DFT results

[HSE06] O dangling bond (backed by one Si) with added H near the interface of SiO2 on the polar faces of 4H-SiC, 3.3 Å into the amorphous SiO2 from interface 1, the Si face, (0001), of 4H-SiC against SiO2 (remark: one site in one model): net spin magnetic moment in charge state 0 = 0.00 μB